DFT results

- CoTlAsO4 (space group P21, #4): r2SCAN+U (remark: the magnetic order is undecided) site magnetic moment (max.) 2.52 μB, saturation magnetic polarisation J_s 0.00 T, energy by which FM order is favored over the best competing order -1 meV per magnetic atom
- Pb2Bi2Ti4O13 (space group Imm2): DFT-HSE06 magnetic moment 0.00 μB per atom
- TiCdDy6O12(2 2 -1) slab (space group Cm, #8): DFT-r2SCAN surface formation energy 1.09 J/m2
- Ba6Ga2O3N4 (space group P-1): DFT-r2SCAN theoretical E_g^dir 0.99 eV
- Tl2InSbSe4 (space group R-3m): DFT-r2SCAN static dielectric constant 93.0
- BaNb2O6 (barium metaniobate) (space group Pbam, #55): DFT-HSE06 formation energy from the elements -2.96 eV per atom
- K3NaSn (space group I-43m): DFT-r2SCAN site magnetic moment (max.) 0.06 μB, saturation magnetic polarisation J_s 0.00 T, spin polarization ratio at the Fermi energy (absolute value) 0.00 %
- VTiC2 (space group Fd-3m, #227): isotropic Eliashberg theory in r2SCAN isotropic Eliashberg T_c 4.5 K
- chalcopyrite BeSiP2, carriers: electrons: a thermal average over PBEsol's bands (fitted to HSE06's) conduction-band conductivity mass m*_σ based on HSE06 band energies 0.353 m_0
- InBiTl2Se4 (space group R-3m, #166): DFT-r2SCAN rigidity modulus 20 GPa, tensile modulus 51 GPa
- NiLaP (space group P63/mmc, #194): DFT-r2SCAN crystal density 6.61 g/cm3, energy above the convex hull of competing phases -56 meV atom⁻¹, atomisation energy per atom 5.27 eV per atom, electronic density of states at the Fermi level N(E_F) 0.39 per eV per atom
- Pd4S (tetrapalladium sulfide) (space group P-421c, #114): DFT-r2SCAN crystal density 10.20 g/cm3, energy above the convex hull of competing phases -2 meV atom⁻¹, atomisation energy per atom 4.09 eV per atom, electronic density of states at the Fermi level N(E_F) 0.49 per eV per atom; vs measured: density 10.27 g/cm³ (single crystal, 298 K)
- Ni8Fe (space group I4/mmm, #139): DFT-r2SCAN crystal density 9.13 g/cm3, energy above the convex hull of competing phases -3 meV atom⁻¹, atomisation energy per atom 4.71 eV per atom, electronic density of states at the Fermi level N(E_F) 0.64 per eV per atom
- PtMgGe(1 1 0) slab (space group Pnma, #62): DFT-r2SCAN electron work function 4.14 eV
- GaCdAsS (space group Pmn21, #31), wavelength: 530, thickness: 600, diameter: 10, bias: 0.5, gap: HSE06, bands: semilocal: a photodiode's simulation (drift-diffusion, with HSE06's gap and AMSET on r2SCAN's bands) photodiode cut-off frequency 74.39 GHz, QE at 530 nm 94 %, bandwidth-efficiency product 69.98 GHz, photodiode saturation current density 11462.7 A/cm²
- ordered Cs1.5Rb0.5HfO3 (space group Ama2, #40): DFT-r2SCAN cell volume per atom 21.0 A^3/atom